Calculated properties

Compound & Symmetry & Method & Average volume per atom [Å^3/atom] \\
\hline
Ga2AlAs3 & Imm2 & GFN1-xTB (tight binding) & 23.2 \\